When Mg7Pb in P-6m2 is calculated with MACE-MPA-0 (machine-learned potential), the volume per atom is 24 Å³ per atom.
When AgW4 in #87 is calculated with SevenNet-l3i5 (machine-learned potential), the compression modulus is 251 GPa.
We ran PET-OMat-S (machine-learned potential) on Ru5Al4 in #139 and found that its compression modulus is 150 GPa.
We ran r2SCAN on AlInNSb in #26 and found that its D_calc is 5.653 g/cm^3, its nearest-neighbor distance averaged over all atoms is 2.182 Å, its cell parameter a is 3.243 Å, its b-axis lattice constant is 7.193 Å, its c-axis length is 6.991 Å and its average distance from the N site to its 4 nearest neighbors is 2.077 Å.